First-principles data

compound & symmetry & system & theory & remark & result \\
\hline
rhombohedral Ga2In3P4Sb & R3m, #160 & - & HSE06 hybrid DFT & - & V/N 25.2 Å^3/atom \\
tetragonal HgI4Li2 & I-42m, #121 & at 0.5 GPa & PBEsol+D3(BJ) & - & εs 7.4 \\
chalcopyrite ZnSiP2 & I-42d & +2% biaxial strain in the (100) plane, other dimensions held & r2SCAN meta-GGA & - & strain-induced change in total energy 9.486 meV per atom; average in-plane stress (tensile positive) 4.006 GPa \\
monoclinic Ba2BiLaO6 & C2/m, #12 & -4.5% uniaxial strain along [010] & PET-OMAD-S+D3(BJ) (machine-learned potential) & - & strain-induced change in total energy 12.99 meV per atom; uniaxial stress (+ tensile, − compressive) -5.712 GPa \\
monoclinic N6VWZr4 & C2/m, #12 & - & AM05 & not the ground state & density of electronic states g(E) within roughly 0.4 eV on either side of the Fermi level 0.431 states/eV per atom; near-EF spin polarization 17.04 %; largest single-site spin moment (m_max) 1.414 μ_B \\
orthorhombic barium cuprate & Cmcm, #63 & - & DFT-LDA & doubtful: the run may have ended in a false, metastable or unconverged electronic or spin state & density of electronic states g(E) within roughly 0.2 eV on either side of the Fermi level 0.960 states/eV per atom; largest single-site spin moment (m_max) 0.000 μ_B \\
monoclinic AuCsF6Rb & Cm, #8 & - & PET-MAD-S 1.6 (machine-learned potential) & - & bulk modulus 26 GPa \\
trigonal HfS6SnZr & P312, #149 & - & HSE06+D3(BJ) & - & electron band mass 0.46 mₑ \\